## orthorhombic hafnium titanium niobium nitride (HfTiNb$_2$N$_4$) (Pmm2), under biaxial strain of +1.5% in the (001) plane
PBEsol results
distance from Nb to its farthest first-shell neighbor: 2.255 angstrom
out-of-plane strain normal to (001): -1.099 %

## Nb3CrN4 (Imm2), at 3 GPa
PBEsol results
distance from Nb to its farthest first-shell neighbor: 2.238 angstrom
relative change in volume ΔV/V$_0$: -0.869 %

## orthorhombic potassium copper niobium selenide (KCu$_2$NbSe$_4$) (Ama2), under biaxial strain of -1.6% in the (001) plane
PBE results
distance from Nb to its farthest first-shell neighbor: 2.472 angstrom
out-of-plane strain normal to (001): 0.475 %

## orthorhombic Nb$_2$CSi (Pmmn)
PBE results
distance from Nb to its farthest first-shell neighbor: 2.391 angstrom

## orthorhombic intermetallic NbMo (Cmmm), under biaxial strain of -1.5% in the (100) plane
PBEsol results
distance from Nb to its farthest first-shell neighbor: 2.762 angstrom
out-of-plane strain normal to (100): 1.175 %

## T1-phase sodium niobium oxide (Cmcm), under biaxial strain of -1.5% in the (001) plane
PBEsol results
distance from Nb to its farthest first-shell neighbor: 1.986 angstrom
out-of-plane strain normal to (001): 0.728 %

## orthorhombic hafnium zirconium niobium oxide (Hf$_2$ZrNbO$_8$) (Pmm2), +0.75% uniaxial strain parallel to [100]
PBE results
distance from Nb to its farthest first-shell neighbor: 2.056 angstrom
strain averaged over the two transverse directions: -0.247 %

## monoclinic vanadium niobium oxide (VNbO$_5$) (Pm), under biaxial strain of -0.8% in the (001) plane
PBEsol results
distance from Nb to its farthest first-shell neighbor: 2.099 angstrom
out-of-plane strain normal to (001): 0.174 %

## Nb5MoN6 (Amm2), -2% uniaxial strain along [010]
PBE results
distance from Nb to its farthest first-shell neighbor: 2.245 angstrom
strain averaged over the two transverse directions: 0.493 %

## monoclinic NbWS$_3$Te (Pm), under biaxial strain of +1% in the (001) plane
PBE+D3(BJ) results
distance from Nb to its farthest first-shell neighbor: 2.499 angstrom
out-of-plane strain normal to (001): -0.289 %

## monoclinic yttrium niobate (P2$_1$), +1.5% uniaxial strain parallel to [001]
PBEsol results
distance from Nb to its farthest first-shell neighbor: 2.184 angstrom
strain averaged over the two transverse directions: -0.302 %

## monoclinic tantalum niobium tungsten oxide (TaNbW$_2$O$_8$) (Pm), +1% uniaxial strain parallel to [001]
r²SCAN results
distance from Nb to its farthest first-shell neighbor: 2.076 angstrom
strain averaged over the two transverse directions: -0.407 %

## orthorhombic intermetallic Nb$_3$W$_2$Mo$_2$ (Fmm2), under biaxial strain of +0.75% in the (001) plane
r²SCAN results
distance from Nb to its farthest first-shell neighbor: 3.323 angstrom
out-of-plane strain normal to (001): -0.908 %

## monoclinic tantalum niobium bromide (Ta$_3$Nb$_3$Br$_{16}$) (Cm), under biaxial strain of +1% in the (001) plane
PBE+D3(BJ) results
distance from Nb to its farthest first-shell neighbor: 2.870 angstrom
out-of-plane strain normal to (001): -0.428 %

## HfZrNb2O8 (Pmm2), +0.5% biaxial strain in the (001) plane
PBEsol results
distance from Nb to its farthest first-shell neighbor: 2.373 angstrom
out-of-plane strain normal to (001): -0.304 %

## Ta3Nb3Ga2 (Pmm2)
PBEsol results
distance from Nb to its farthest first-shell neighbor: 3.173 angstrom